C5H4CH3(ads) layer on the Ru(0001) slab, surface cell area 1.02 nm²
functional: r²SCAN+rVV10//rev-vdW-DF2
remark: not checked against measurements
integral formation energy per adsorbate at 1.0 nm⁻², CH₄(g)/H₂(g) references: 4.53 eV
integral formation energy per adsorbate at 2.0 nm⁻², CH₄(g)/H₂(g) references: 4.66 eV
integral formation energy per adsorbate at 2.9 nm⁻², CH₄(g)/H₂(g) references: 4.94 eV
integral formation energy per adsorbate at 3.9 nm⁻², CH₄(g)/H₂(g) references: 5.66 eV